- CaLa3Zn2 (space group P4/mmm): r²SCAN calcium electric field gradient (V_zz) 0.67 ×10²¹ V/m², asymmetry parameter of the electric field gradient at Ca 0.00, Ca quadrupolar coupling magnitude 0.659 MHz, max. NQR freq. (Ca) 0.141 MHz, zinc electric field gradient (V_zz) 0.41 ×10²¹ V/m², asymmetry parameter of the electric field gradient at Zn 0.00
- bixbyite In₂O₃, O-site Cl (Cl_O): r2SCAN with HSE06 band edges (remark: further charges may be stable) donor level (1+/0) above E_v 2.57 eV
- Li₂TiTaIr₂Ga₂ (space group P4̄m2, No. 115), 193Ir Mössbauer spectrum: r²SCAN iridium quadrupole splitting Δ 0.64 mm/s, iridium electric field gradient (V_zz) 3.83 ×10²¹ V/m², asymmetry parameter of the electric field gradient at Ir 0.73
- SrCaAgAu (space group Amm2, No. 38): r²SCAN gold electric field gradient (V_zz) -13.6 ×10²¹ V/m², asymmetry parameter of the electric field gradient at Au 0.19